Computed values

CaYAsSe (R3m, rhombohedral) by r²SCAN => r²SCAN bandgap excluding SOC 0.81 eV
Sc6Ru5Cu intermetallic (Immm, orthorhombic) by r²SCAN => g(EF) 0.55 per eV per atom
Pr3CCl5 (C2/c, monoclinic) by r2SCAN+rVV10 => conduction-band effective mass along b 2.1 mₑ, effective mass of electrons at an angle of 14° to the normal of the ab plane 4.9 mₑ, conduction-band effective mass at 14° from the a axis 10 mₑ
CrMnFe6 (R-3m) by r²SCAN => magnetization 1.95 T, P(EF) -33 %
yttrium iron germanide (Y4FeGe8) (Pmm2, orthorhombic) by r²SCAN => elastic stiffness constant C11 169 GPa, elastic stiffness constant C12 36.4 GPa, elastic stiffness constant C13 58.2 GPa, elastic stiffness constant C22 150 GPa, elastic stiffness constant C23 57.7 GPa, elastic stiffness constant C33 99.9 GPa
Cr2RuPt9 intermetallic (P4/mmm, tetragonal) by r²SCAN => mean Bader atomic volume of chromium 9.5 Å^3, mean Bader atomic volume of ruthenium 13.2 Å^3, mean Bader atomic volume of platinum 16.3 Å^3
Ta2MnCo3 intermetallic (R-3m, rhombohedral) by r²SCAN => volumetric mass density 12.8 g/cm3
LaPtIn4 intermetallic (Cmcm, orthorhombic) by r²SCAN => K0 77 GPa
copper gallium chloride (CuGa2Cl8) (P2_1/c, monoclinic) by r2SCAN+rVV10 => minimum Ga–Cl interatomic distance 2.12 Å, minimum Cu–Cl interatomic distance 2.31 Å
La2Cu4Zn3Al intermetallic (P-4m2, tetragonal) by r²SCAN => La 5d electron count per atom (filled states) 2.6, centre of gravity of the occupied La 5d states with respect to the Fermi energy -2.23 eV, La 4f electron count per atom (filled states) 0.2, centre of gravity of the occupied La 4f states with respect to the Fermi energy -1.71 eV, Cu 3d electron count per atom (filled states) 9.7, centre of gravity of the occupied Cu 3d states with respect to the Fermi energy -3.23 eV
iron platinum chloride (FePtCl6) (C2/c, monoclinic) by r2SCAN+U+rVV10 => minimum Pt–Cl interatomic distance 2.33 Å, minimum Fe–Cl interatomic distance 2.46 Å
TiVCP (P-6m2, hexagonal) by r²SCAN => minimum V–C interatomic distance 2.10 Å, minimum Ti–C interatomic distance 2.14 Å, minimum V–P interatomic distance 2.41 Å, minimum Ti–P interatomic distance 2.49 Å
Cu9Ga2Al intermetallic (P4/mmm, tetragonal) by r²SCAN => hyperbolic bandwidth 0.00 eV, average interband ε₂ between 800 and 2500 nm 9.5
Ta2W2O11 (R-3m) by r2SCAN+rVV10 => elastic stiffness constant C11 164 GPa, elastic stiffness constant C12 85.3 GPa, elastic stiffness constant C13 34.7 GPa, elastic stiffness constant C33 43.6 GPa, elastic stiffness constant C44 19.5 GPa, elastic stiffness constant C14 -8.1 GPa
Ba2Au6Sn3 intermetallic (P-62m, hexagonal) by r²SCAN => Ba 5p electron count per atom (filled states) 6.0, centre of gravity of the occupied Ba 5p states with respect to the Fermi energy -13.86 eV, Au 5d electron count per atom (filled states) 9.7, centre of gravity of the occupied Au 5d states with respect to the Fermi energy -4.49 eV, Sn 5s electron count per atom (filled states) 1.6, centre of gravity of the occupied Sn 5s states with respect to the Fermi energy -7.53 eV
C11H12O3 (C2) by r2SCAN+rVV10 => mean net atomic charge of C from Bader analysis 0.26 e, mean net atomic charge of H from Bader analysis 0.06 e, mean net atomic charge of O from Bader analysis -1.18 e